At the r²SCAN+rVV10 level, the reaction SiMe3(NMe2) → SiMe3* + NMe2* (opening one of the surface's Si-O bonds; SiMe3(NMe2) = (dimethylamino)trimethylsilane) on amorphous SiO2 with 4.1 Si-CH3 per nm² (1.45 nm² cell) (remark: this method missed its lab check on barriers; a higher saddle may lie on the way; an unconfirmed saddle; may include the release of crowding strain; one patch of a glass that a learned potential made; the slab may have a lower form) shows an activation barrier (from the adsorbed state) of 1.51 eV and a transition-state energy (relative to the separated reactants) of 0.90 eV.
According to HSE06-D3(BJ)//r²SCAN+rVV10, the reaction GeH4(g) → GeH3* + H* (dissociative adsorption) at neighbouring atoms of two dimers in one row (bare Si and bare Si) on adsorbate-free Si(001)-(2×1) (2.36 nm² cell) (remark: r2SCAN+rVV10 missed its lab check on barriers) has an activation barrier (from the adsorbed state) of 0.39 eV and a transition-state energy (relative to the separated reactants) of -0.14 eV.